First-principles data

Q: What does r2SCAN meta-GGA give for zinc substituting for cobalt in intermetallic Co2In3 (P-3m1) (1 of 12 replaced) (remark: doubtful: the cells may differ in a second way, such as a distortion that only some of them made, so their differences needn't come from the stated change)?
A: The substitution energy is -0.81 eV.

Q: What does rSCAN give for neutral antisite silicon on the rhodium sublattice (5-fold site) in magnesium rhodium silicide (MgRh6Si4) (P-6m2) (pure-element reservoirs, 33-atom supercell) (remark: doubtful: it includes the strain energy of another functional's geometry)?
A: The formation energy is 1.46 eV.

Task: estimate the PET-OMat-S (machine-learned potential) result for intermetallic Au4Sn2Bi3 (C2/m) (remark: doubtful: it relaxed to a cell whose proportions differ from the given one's by over 8%).
Answer: lowest optical phonon at the zone centre (negative if imaginary) 23.91 cm⁻¹

Task: estimate the DFT (PBEsol) result for ScMnSi (P4/nmm).
Answer: transverse speed of sound in a polycrystal 3.653 km/s and elastic Debye temperature 486.2 K